First-principles data

Formula  Symmetry  Case  Functional  ΔE_sub [eV]
In2Ga3Sb5  F222  Ge substituting for Ga (site 2 of 2), 1 in 9  HSE06  1.35